Calculated properties

FrVTe₂ (francium vanadium telluride) (C2/c, no. 15), (001) surface plane, 5.6 Å film / PBEsol+SOC / net spin moment: 0.50 μ_B/atom
NaErCl₄ (sodium erbium chloride) (P2/c, no. 13), (001) surface plane, 6.8 Å film / hybrid DFT (HSE06) / net spin moment: 0.50 μ_B/atom
NdRhSi₃ (neodymium rhodium silicide) (I4mm, no. 107) / v2-sregTM / net spin moment: 0.63 μ_B/atom
ZrVN₂ (zirconium vanadium nitride) (P4/mmm, no. 123) / DFT-PBEsol / net spin moment: 0.20 μ_B/atom
Co-Rh-Pt-Ni compound Co₂Rh₃PtNi₂ (Cm, no. 8) / DFT-PBEsol / net spin moment: 0.80 μ_B/atom
Fe-Co compound FeCo₄ (I4/m, no. 87) / DFT (LDA) / net spin moment: 1.94 μ_B/atom; vs experiment: Fe0.2Co0.8 (alloy): saturation moment per atom = 1.95 μB
Sr₄IrO₆ (strontium iridium oxide) (R3̄c, no. 167) / MVS (remark: doubtful: the run may have ended in a false, metastable or unconverged electronic or spin state) / net spin moment: 0.00 μ_B/atom
ordered Zr₀.₂Ti₀.₈Fe (P4/mmm, no. 123), (110) surface plane, 4.2 Å film / DFT-PBEsol / net spin moment: 0.26 μ_B/atom
Y₂NiF₈ (yttrium nickel fluoride) (C2/m, no. 12), (001) surface plane, 8.6 Å film / DFT (r2SCAN) / net spin moment: 0.18 μ_B/atom
Ir4Co (I4/m) / DFT (LDA) / net spin moment: 0.15 μ_B/atom
CuNiO₂ (copper nickel oxide), (100) surface slab, about 7 Å thick (on the ordered crystal's own axes), with Ag for the outermost Cu / DFT (r2SCAN) / net spin moment: 0.12 μ_B/atom
Ce-Co-Sn compound Ce₆CoSn₂ (P6̄2m, no. 189) / DFT-PBEsol (remark: doubtful) / net spin moment: 0.12 μ_B/atom
Zr2VMnGe2 (P-4m2), (001) surface, 21.2 Å film / DFT (r2SCAN) (remark: doubtful) / net spin moment: 0.33 μ_B/atom
zircon-type NdCrO₄ / SOGGA / net spin moment: 0.67 μ_B/atom
Mn-Co-Al compound Mn₂CoAl (P4mm, no. 99), (110) surface plane, 4.0 Å film / hybrid DFT (HSE06) / net spin moment: 2.43 μ_B/atom
NiFe₂Se₄ (nickel iron selenide) (C2/m, no. 12), (001) surface plane, 10.4 Å film / DFT-PBEsol / net spin moment: 0.48 μ_B/atom
RbUAuSe₃ (rubidium uranium gold selenide) (Cmcm, no. 63) / DFT (r2SCAN) / net spin moment: 0.33 μ_B/atom
CsNpCuS3 (Cmcm) / hybrid DFT (HSE06) / net spin moment: 0.50 μ_B/atom
Mo-Co compound MoCo₂ (Cmcm, no. 63), (001) surface plane, 4.1 Å film / DFT (r2SCAN) / net spin moment: 0.95 μ_B/atom
Fe-Co-Pt compound FeCo₂Pt (P4mm, no. 99) / HSEsol / net spin moment: 1.88 μ_B/atom
Ta-V-Pd compound TaVPd₂ (P4mm, no. 99) / DFT-PBEsol / net spin moment: 0.03 μ_B/atom
Sc-Mn-Pb compound ScMnPb (P4/nmm, no. 129) / DFT-PBEsol / net spin moment: 0.77 μ_B/atom
ZrVSe₄ (zirconium vanadium selenide) (P2/m, no. 10), freestanding sheet, 1 layer / rVV10 / net spin moment: 0.19 μ_B/atom
RuTlF₆ (ruthenium thallium fluoride) (R3̄m, no. 166) / DFT (r2SCAN) / net spin moment: 0.38 μ_B/atom
Ir-Ni compound Ir₃Ni (P6̄m2, no. 187), (112̄0) surface plane, 5.4 Å film / DFT-PBEsol (remark: doubtful) / net spin moment: 0.12 μ_B/atom
Co-Pt compound Co₂Pt (I4/mmm, no. 139), (110) surface plane, 9.3 Å film / DFT (r2SCAN) / net spin moment: 1.43 μ_B/atom
Ti₆In₂N (titanium indium nitride), (111) surface slab, about 10 Å thick (on the ordered crystal's own axes), with Sc for the outermost In / DFT-PBEsol / net spin moment: 0.20 μ_B/atom
Ni-Cu compound Ni₃Cu (Imm2, no. 44), (100) surface plane, 7.4 Å film / DFT-PBEsol / net spin moment: 0.46 μ_B/atom
Co-Cu-Al compound Co₂Cu₂Al (R3̄m, no. 166), (101̄1) surface plane, 8.8 Å film / DFT-PBEsol (remark: doubtful) / net spin moment: 0.20 μ_B/atom
Fe2Co5Ge (Pbam), (100) surface, 7.3 Å film / DFT (r2SCAN) / net spin moment: 1.85 μ_B/atom
Ba₂TiMnSe₆ (barium titanium manganese selenide), (101̄0) surface slab, about 12 Å thick, with S for the outermost Se / hybrid DFT (HSE06) / net spin moment: 0.30 μ_B/atom
Cr-Rh compound CrRh₂ (I4₁/amd, no. 141), (001) surface plane, 16.9 Å film / DFT-PBEsol / net spin moment: 0.52 μ_B/atom